{"compound": "V_O defect in the interface region of Al₂SiO₅ on GaN(0001)", "system": "2.4 Å into the amorphous Al2SiO5 from interface 1, the Ga face, (0001), of GaN against Al2SiO5, total charge 0, reaction: Si-Si + H2 → Si-H + H-Si", "method": "hybrid DFT (HSE06)", "remark": "one path at one site in one model; not checked against measurements", "energy at the top of the minimum-energy path relative to the unreacted neutral site and isolated H₂ [eV]": 1.83, "energy of the reaction-path end point relative to the neutral site and H₂ at infinite separation [eV]": -0.84}
{"compound": "intact Si-N bond near the Si₃N₄/Si interface on the (001) face", "system": "1.7 Å into the amorphous Si3N4 from interface 2, total charge 0, reaction: among the atoms of Si-N + H2, a step that breaks H-H and forms Si-H and N-H", "method": "RPBE", "remark": "one path at one site in one model; a more direct path may be much lower; not checked against measurements", "energy at the top of the minimum-energy path relative to the unreacted neutral site and isolated H₂ [eV]": 3.44}